DFT results

According to PBEsol ΔSCF on r²SCAN+rVV10 geometries, a Cl atom (in Cl3Zr; bonded to Zr; one of 3 alike) of the adsorbed product of the step O-H* + ZrCl4 → O-ZrCl3* + HCl on Ge(100)-(2×1), with one OH and one H on each dimer, and every OH on the same side of the row (coverage 0.78 per nm²) (remark: its lab check passed, but had no case like this; the product may have lower forms) has an EB(Cl 2p3/2) (adsorbate-free surface E_vac = 0, calibrated to one experimental line) of 202.89 eV.
According to r²SCAN ΔSCF on r²SCAN+rVV10 geometries, a Cl atom (in Cl2Ga; bonded to Ga) of the adsorbed product of the step O-H* + GaCl3 → O-GaCl2* + HCl on hydroxylated wurtzite ZnO(0001), with 5.6 bridging OH per nm² (coverage 0.92 per nm²) (remark: its lab check passed, but had no case like this; the slab has an unscreened polarization field; the slab's own field lowers the top's lines by roughly 0.2 eV against the substrate's; the product may have lower forms) has an EB(Cl 2p3/2) (adsorbate-free surface E_vac = 0, calibrated to one experimental line) of 202.44 eV.
At the RPBE ΔSCF on r²SCAN+rVV10 geometries level, a Cl atom (in ClMoO2; bonded to Mo) of the adsorbed product of the step MoO2Cl2 → MoO2Cl* + Cl* on bare Ni(111) (coverage 1.20 per nm²) (remark: its lab check passed, but had no case like this; the product may have lower forms) shows an EB(Cl 2p3/2) (EF = 0, calibrated to one experimental line) of 198.46 eV.
According to PBEsol ΔSCF on r²SCAN+rVV10 geometries, a Cl atom (bonded to Zr) of intact adsorbed ZrCl4 on F-terminated amorphous HfO2 (6.7 F nm⁻²) (at a coverage of 0.84/nm²) (remark: its lab check passed, but had no case like this; one small patch, and a learned potential made the glass; the surface is metastable, as it has a lower form; a bond of the surface opens) has an EB(Cl 2p3/2) (adsorbate-free surface E_vac = 0, calibrated to one experimental line) of 204.72 eV.
At the PBEsol ΔSCF on r²SCAN+rVV10 geometries level, a Cl atom (bonded to Mo) of intact adsorbed MoO2Cl2 on bare Cu(100) (coverage 0.99 per nm²) (remark: its lab check passed, but had no case like this; at best metastable, as a reacted form is lower; a charge-transfer final state, so the main line may lie higher) shows an EB(Cl 2p3/2) (EF = 0, calibrated to one experimental line) of 198.49 eV.
At the PBEsol ΔSCF on r²SCAN+rVV10 geometries level, a surface Cl atom (bonded to Si of the adsorbate; 3.5 Å above the adsorbate-free surface's top heavy atom) beside reacted SiH2I2 (split into ClH2ISi (with Cl from the slab, with no bond to the surface) and I (on Ge)) on Si0.5Ge0.5(100)-(2×1) with the dangling bond of every dimer atom saturated by one Cl (at a coverage of 0.82/nm²) (remark: its lab check passed, but had no case like this; one random arrangement of the alloy; other products may be lower) shows an EB(Cl 2p3/2) (adsorbate-free surface E_vac = 0, calibrated to one experimental line) of 205.19 eV.
At the HSE06 ΔSCF level, an added Cl atom (bonded to 1 Zr at 2.40 Å and 2 Hf at 2.52 to 2.83 Å; 0.6 Å into the orthorhombic Hf0.5Zr0.5O2 from the interface) at an O vacancy with added Cl (charge +1; 0.6 Å into the orthorhombic Hf0.5Zr0.5O2 from the interface) in a stack of o-Hf0.5Zr0.5O2(100) on a-SiO2 (remark: atoms' shifts narrowly missed their lab check; one small model of the interface; the alloy is an ordered stand-in) shows a core-level Cl 2p3/2 binding energy (from the valence band maximum of orthorhombic Hf0.5Zr0.5O2, calibrated to one measured line) of 196.68 eV.
At the PBEsol ΔSCF on r²SCAN+rVV10 geometries level, a Cl atom (in Cl4MoO; bonded to Mo) of reacted MoOCl4 (split into Cl4Mo (on N and Ta) and O (on Ta)) on bare cubic TaN(100), distorted (coverage 0.65 per nm²) (remark: its lab check passed, but had no case like this; the thin slab distorts; the surface is metastable, as it has a lower form; the slab is probably too thin, so it may be 0.4 eV off; other products may be lower) shows an EB(Cl 2p3/2) (EF = 0, calibrated to one experimental line) of 197.40 eV.
At the r²SCAN ΔSCF on r²SCAN+rVV10 geometries level, a Cl atom (bonded to Mo; accepting 2 H bonds from O; one of 5 alike) of intact adsorbed MoCl5 on a-SiO2 functionalized with OH at 4.1 groups/nm² (at a coverage of 0.69/nm²) (remark: its lab check passed, but had no case like this; one small patch, and a learned potential made the glass; the surface is metastable, as it has a lower form) shows an EB(Cl 2p3/2) (adsorbate-free surface E_vac = 0, calibrated to one experimental line) of 204.90 eV.
At the RPBE ΔSCF on r²SCAN+rVV10 geometries level, a Cl atom (bonded to Al, and to 2 Mo of the surface) of intact adsorbed AlMeCl2 on bare Mo(110) (coverage 0.89 per nm²) (remark: its lab check passed, but had no case like this; at best metastable, as a reacted form is lower) shows an EB(Cl 2p3/2) (EF = 0, calibrated to one experimental line) of 199.34 eV.
According to r²SCAN ΔSCF on r²SCAN+rVV10 geometries, a Cl atom (in Cl4W; bonded to W, and to Co of the surface; one of 3 alike) of the adsorbed product of the step WCl5 → WCl4* + Cl* on clean (0001) surface of cobalt (at a coverage of 1.19/nm²) (remark: its lab check passed, but had no case like this; the program warned about the relaxation's electronic state; the product may have lower forms) has an EB(Cl 2p3/2) (EF = 0, calibrated to one experimental line) of 198.60 eV.
According to HSE06 ΔSCF on r²SCAN+rVV10 geometries, a Cl atom (bonded to Hf, and to Zn of the surface; one of 2 alike) of intact adsorbed HfCl4 on bare zinc-blende ZnS(110) (at a coverage of 0.82/nm²) (remark: its lab check passed, but had no case like this) has an EB(Cl 2p3/2) (adsorbate-free surface E_vac = 0, calibrated to one experimental line) of 204.35 eV.